| formula | space group | system | theory | result |
|---|---|---|---|---|
| Al₄NiRh₂ | R-3m, #166 | - | PET-OMat-S (machine-learned potential) | V/N 14.4 Å^3/atom |
| IO₆RbSr₂ | R-3, #148 | I-site Br, site fraction 1/4 | PBEsol | substitutional energy 4.34 eV |
| CoPd₃ | I4/mmm, #139 | Pd-site Li (site 2 of 2), site fraction 1/24 | r2SCAN | a 3.831 angstrom; c-axis length 7.734 angstrom; average nearest-neighbor distance at the 12-coordinate dopant site 2.691 angstrom; relative change in mean atomic volume -0.130 % |
| IrYZn | P31m, #157 | Y-site Gd, site fraction 1/9 | PET-OMat-S (machine-learned potential) | substitutional energy 0.08 eV |